Task: estimate the r²SCAN result for Pd$_{6}$AgZn$_{5}$ (Immm).
Answer: formation energy -0.52 eV/atom

Q: What does r2SCAN+rVV10 give for C$_{17}$H$_{11}$Cl$_{2}$CuN$_{3}$ (P$\bar{1}$)?
A: The formation energy is -0.07 eV/atom.

Q: What does r²SCAN give for Cs$_{2}$NaInH$_{6}$ (Fm$\bar{3}$m)?
A: The formation energy is -0.21 eV/atom.

Q: What does r2SCAN+rVV10 give for Cs4KNaSb2 (P-6m2)?
A: The formation energy is -0.56 eV/atom.

Q: What does r²SCAN give for TiPdZn (P$\bar{3}$m1)?
A: The formation energy is -0.49 eV/atom.

Q: What does r²SCAN give for YScSe$_{3}$ (Pnma)?
A: The formation energy is -2.06 eV/atom.

Q: What does r2SCAN+rVV10 give for C11H19ClN2Pd (P-1)?
A: The formation energy is -0.15 eV/atom.

Q: What does r2SCAN+U give for Cu2Mn3V(PO4)6 (P1)?
A: The formation energy is -2.16 eV/atom.

Task: estimate the r²SCAN result for UPd5Al2 (I4/mmm).
Answer: formation energy -0.79 eV/atom

Q: What does r²SCAN give for K3FeNp2O9 (P-3m1)?
A: The formation energy is -2.58 eV/atom.

Q: What does r2SCAN+rVV10 give for YInSnCl$_{6}$ (P312)?
A: The formation energy is -1.79 eV/atom.

Q: What does r²SCAN give for LiCaRhH6 (F-43m)?
A: The formation energy is -0.58 eV/atom.